rhombohedral Sn$_3$Si$_4$C$_3$Ge$_4$ in R3m, rhombohedral, under 6 GPa
functional: r²SCAN+rVV10
lattice parameter a: 3.215 Å
unit-cell edge length c: 79.44 Å
crystallographic density D$_x$: 5.570 g/cm3
mean nearest-neighbour (NN) spacing: 2.180 Å
shortest Ge–neighbor distance in the first coordination shell: 2.321 Å
longest Ge–neighbour distance in the first coordination sphere: 2.642 Å

Co2ZrSi2 in I4/mmm, -1.5% uniaxial strain along [110]
functional: DFT (PBEsol)
lattice parameter a: 3.680 Å
unit-cell edge length c: 9.631 Å
crystallographic density D$_x$: 6.755 g/cm3
mean nearest-neighbour (NN) spacing: 2.340 Å
shortest Co–neighbor distance in the first coordination shell: 2.216 Å
longest Co–neighbour distance in the first coordination sphere: 2.216 Å